- wurtzite-phase Al0.67Sc0.33N(0001) layer between two platinum (111) contacts held at the same potential, film 8 cation layers thick, zigzag-chain ordering of the rarer cation, fcc Pt coherently strained to the film, abrupt monodomain model, top electrode's interface-facing metal layer fully substituted by W, P pointing away from the bottom interface: r²SCAN+rVV10 (remark: not checked against measurements; an electrode reconstructed) top-interface electron Schottky barrier shift with respect to the unmodified interface -0.68 eV
- polar Pca2_1 Hf0.5Zr0.5O2(001) slab between the (110) faces of two molybdenum electrodes shorted together, film of 8 cation layers, cation-ordered alloy, lattice-matched bcc Mo, sharp interfaces and one domain, cubic fluorite as the P = 0 reference, first metal plane of the top electrode made of Al, P up, toward the top interface: TASK on r²SCAN+rVV10 geometries (remark: not checked against measurements) top-interface electron Schottky barrier shift with respect to the unmodified interface -1.11 eV